* Pd3AuSn in C2/c: MACE-MPA-0 (machine-learned potential) (remark: without LO-TO splitting) top zone-centre optical mode 171 cm^-1
* ZrNb3N4 in P-6m2: SevenNet-0 (machine-learned potential) (remark: without LO-TO splitting) top zone-centre optical mode 594 cm^-1
* Ag3Cu4 in I4/mmm: GGA-PBEsol (remark: without LO-TO splitting) top zone-centre optical mode 237 cm^-1
* Hg3Se2Te3Zn2 in Cm: Stillinger-Weber (force field) (remark: without LO-TO splitting) top zone-centre optical mode 305 cm^-1
* AuNiPdTi in I-4m2: GGA-PBEsol (remark: without LO-TO splitting) top zone-centre optical mode 232 cm^-1
* Ca2Ga2LaZn2 in R-3m: GGA-PBEsol (remark: without LO-TO splitting) top zone-centre optical mode 206 cm^-1
* Co3RhRu2 in P3m1: GGA-PBEsol (remark: without LO-TO splitting) top zone-centre optical mode 290 cm^-1
* InGa4P4Sb in Imm2: PET-OMat-S+D3(BJ) (machine-learned potential) (remark: without LO-TO splitting) top zone-centre optical mode 378 cm^-1
* C2Ta3 in R-3c: PET-OMat-S (machine-learned potential) (remark: without LO-TO splitting) top zone-centre optical mode 707 cm^-1
* AlIrRuTi in F-43m: GGA-PBEsol (remark: without LO-TO splitting) top zone-centre optical mode 329 cm^-1
* Al3NiSc3Si2 in P-62m: GGA-PBEsol (remark: without LO-TO splitting) top zone-centre optical mode 383 cm^-1
* Cd3S3Te2Zn2 in I-4m2: Stillinger-Weber (force field) (remark: without LO-TO splitting) top zone-centre optical mode 410 cm^-1
* Mg2Zn2Al in P4/mbm: PET-OMAD-S (machine-learned potential) (remark: without LO-TO splitting) top zone-centre optical mode 270 cm^-1
* AsFe3 in Pm-3m: r²SCAN+rVV10 (remark: doubtful; without LO-TO splitting) top zone-centre optical mode 284 cm^-1
* Al4IrNi2Pt in I4mm: GGA-PBEsol (remark: without LO-TO splitting) top zone-centre optical mode 362 cm^-1
* In3Ir in Cmcm: PET-OMAD-S (machine-learned potential) (remark: without LO-TO splitting) top zone-centre optical mode 174 cm^-1
* Cu3SbTe4 in I-42m: GGA-PBEsol (remark: without LO-TO splitting) top zone-centre optical mode 187 cm^-1
* Al5Fe4Ga in P4/mmm: SevenNet-0 (machine-learned potential) (remark: doubtful: it relaxed to a cell whose proportions differ from the given one's by over 8%; without LO-TO splitting) top zone-centre optical mode 281 cm^-1
* BaBi2CaZn in Cmc21: GGA-PBEsol (remark: without LO-TO splitting) top zone-centre optical mode 214 cm^-1
* BiNiTe in P3m1: GGA-PBEsol (remark: without LO-TO splitting) top zone-centre optical mode 214 cm^-1
* Mg3Rh2RuSn3 in P-62m: PET-OMat-S (machine-learned potential) (remark: without LO-TO splitting) top zone-centre optical mode 264 cm^-1
* Pd5SnTe2 in I4/mmm: rVV10 (remark: without LO-TO splitting) top zone-centre optical mode 197 cm^-1
* Ag2Al6Ga in C2/m: PET-MAD-S 1.6 (machine-learned potential) (remark: doubtful; without LO-TO splitting) top zone-centre optical mode 290 cm^-1
* Co5Hf4Y in P4/mmm: MACE-MPA-0 (machine-learned potential) (remark: without LO-TO splitting) top zone-centre optical mode 182 cm^-1
* CHfNNb in P3m1: PET-MAD-S 1.6 (machine-learned potential) (remark: without LO-TO splitting) top zone-centre optical mode 674 cm^-1
* NiPd2 in I4/mmm: MACE-MPA-0 (machine-learned potential) (remark: without LO-TO splitting) top zone-centre optical mode 219 cm^-1
* Cr4Ga in I4/m: GGA-PBEsol (remark: without LO-TO splitting) top zone-centre optical mode 344 cm^-1
* CdHg4SSe4 in I-4m2: GGA-PBEsol (remark: without LO-TO splitting) top zone-centre optical mode 232 cm^-1
* F6LiPdRb in P312: PET-MAD-S 1.6 (machine-learned potential) (remark: without LO-TO splitting) top zone-centre optical mode 603 cm^-1
* CsO2Tl in R-3m: GGA-PBEsol (remark: without LO-TO splitting) top zone-centre optical mode 399 cm^-1
* Cl4Cs2O2Os in I4/mmm: MACE-MPA-0 (machine-learned potential) (remark: without LO-TO splitting) top zone-centre optical mode 866 cm^-1
* LaRhSr2 in R3m: GGA-PBEsol (remark: without LO-TO splitting) top zone-centre optical mode 144 cm^-1